With ωB97X-D3(BJ), we obtain for the gas-phase conversion of WCl5 to W(CH3O)Cl4 via protonolysis by CH3OH with release of HCl an activation entropy at 298 K and 1 bar relative to the separated reactants on the doublet surface of -160.7 J/(mol K) and a ΔZPE‡ (doublet, relative to separated reactants) of -8.3 kJ mol⁻¹.
Calculations on the oxidative addition MoBr4(g) + NH3(g) → MoH(NH2)Br4(g) with ωB97X-D3(BJ) yield an entropy of activation at 298 K with respect to the free reactants (singlet channel, 1 bar standard state) of -153.1 J/(mol K) and a ZPVE term in the enthalpy barrier for the singlet channel with respect to infinitely separated reactants of 0.4 kJ mol⁻¹.
With ωB97X-D3(BJ), we obtain for the metathesis reaction GeH4 + Al(CH3)3 → GeH3CH3 + AlH(CH3)2 in the gas phase an entropy of activation at 298 K with respect to the free reactants (singlet channel, 1 bar standard state) of -154.4 J/(mol K) and a ZPVE term in the enthalpy barrier for the singlet channel with respect to infinitely separated reactants of 11.8 kJ mol⁻¹.
Calculations on the metathesis reaction Ga(CH3)3 + SiH2Cl2 → GaH(CH3)2 + SiHCl2CH3 in the gas phase with ωB97X-D3(BJ) yield an entropy of activation at 298 K with respect to the free reactants (singlet channel, 1 bar standard state) of -183.3 J/(mol K) and a ZPVE term in the enthalpy barrier for the singlet channel with respect to infinitely separated reactants of 11.2 kJ mol⁻¹.